Within optB86b-vdW, α-lead(II) oxide is found to have a weighted surface energy of the Wulff shape of 0.33 J m-2, a dominant facet family's share of the equilibrium crystal shape (ECS) area of 58 %, a Wulff shape flatness of 2.69, an elongation of the equilibrium crystal habit of 1, a Wadell sphericity of the Wulff polyhedron of 0.75 and a formation energy ΔEf for a 5 nm crystallite of -1.124 eV per atom.
monoclinic NiHg8Mg7O16 in C2/m, No. 12 was studied in r2SCANh, where its ρ equals 8.22 g/cm^3 and its energy above the lowest-energy combination of other phases equals 12 meV/atom.
Within r2SCAN meta-GGA, a (001)-oriented surface of monoclinic InAsTe3 in P2_1/m, No. 11 is found to have an ionisation energy of 5.33 eV.
Within r2SCAN meta-GGA, the (10-11) surface of Co3Si2 in P-3m1 (no spin) is found to have a surface formation energy of 2.36 J m-2.
An interstitial Ga atom (Ga_i) in monoclinic Pt5Ge in C2/m, No. 12 was studied in r2SCAN meta-GGA, where its total magnetic moment of the cell with one extra Ga atom relative to the pristine cell equals 0.00 Bohr magnetons.
orthorhombic Ga3Ba2Ge in Pmm2, No. 25 was studied in r2SCAN+rVV10, where its shear modulus G equals 38 GPa and its Young's modulus equals 89 GPa.
Within r2SCAN meta-GGA, rhombohedral CaTiS3O12 in R3c, No. 161 is found to have a shear modulus G of 25 GPa and a Young's modulus of 66 GPa.
HgCd2S3 in Cc was studied in a calculation of effective masses (r2SCAN on HSE06's structure, without spin-orbit coupling), where its energy separation to the next band at the valence band maximum equals 0.01 eV.
Within DFT (PBEsol), Pr2Ni3Ge5 in Ibam (remark: 4f moments left out) is found to have a magnetic moment per atom of 0.00 μ_B/atom.
The (001) surface of V2Sb in I4/mmm was studied in r2SCAN meta-GGA, where its r²SCAN adsorption energy E_ads of molecularly adsorbed H2O equals -0.81 eV.
L12 InPt3 in Pm-3m, No. 221 was studied in r2SCAN meta-GGA, where its E_f equals -0.43 eV per atom.
Within r2SCAN meta-GGA, a (110)-oriented surface of zinc-blende yttrium nitride is found to have an ionisation energy of 3.02 eV.
Within an optimally tuned hybrid (PBE-based, with a spin-orbit correction), trigonal AlGeSe3 in P-31m, No. 162 is found to have an excess of the minimum direct energy gap over Eg as predicted by the optimally tuned hybrid of 0.31 eV.
triclinic RhGa7La8O24 in P-1, No. 2 was studied in HSE06 hybrid DFT, where its theoretical Eg equals 4.37 eV.
A (21-30)-oriented surface of trigonal In5As3Se3 in P31m, No. 157 was studied in r2SCAN meta-GGA (remark: may be polar), where its surface formation energy equals 0.56 J m-2.
The (10-12) surface of YHf2N3 in P-3m1 was studied in r2SCAN meta-GGA, where its work function Φ equals 1.77 eV.
orthorhombic Ga2Pt2Mg in Pmmn, No. 59 was studied in r2SCAN meta-GGA, where its E_f equals -0.73 eV per atom.
Within r2SCAN meta-GGA, hexagonal CoBa3N3 in P6_3/m, No. 176 is found to have a maximum magnetic moment on an individual atom of 1.99 Bohr magnetons, a magnetisation μ0M of 0.00 T, an abs((N_↑ − N_↓)/(N_↑ + N_↓)) at EF of 0.00 % and a magnetic energy difference ΔE = E_other − EFM (lowest-energy other order) of -57 meV per magnetic atom.
A (110)-oriented surface of orthorhombic Ir3Co7 in Amm2, No. 38 was studied in r2SCAN meta-GGA, where its surface formation energy equals 2.53 J m-2.
orthorhombic platinum monogermanide was studied in r2SCAN meta-GGA, where its mean linear thermal expansion coefficient at 300 K within the full quasi-harmonic approximation (r2SCAN) equals 12.9 ppm/°C and its r²SCAN fraction of the positive part of CTE(300 K) compensated by modes with γi < 0 equals 0.00 %.
A (010)-oriented surface of monoclinic CdTlLiSe3 in Cm, No. 8 was studied in HSE06, as a correction to r2SCAN+rVV10, where its HSE06-calculated ionization energy (IE) equals 6.32 eV and its E_vac − EC (HSE06) equals 4.89 eV.
orthorhombic thallium(III) fluoride (TlF3) in Pnma, No. 62 was studied in r2SCAN meta-GGA, where its shear modulus G equals 35 GPa and its Young's modulus equals 90 GPa.
Within r2SCANh, trigonal CuLuTe2 in P3m1, No. 156 is found to have an E_f of -1.04 eV per atom.
Within r2SCANh, trigonal Zn18CdMg17Se18S18 in P3m1, No. 156 is found to have a magnetic moment per atom of 0.00 μ_B/atom.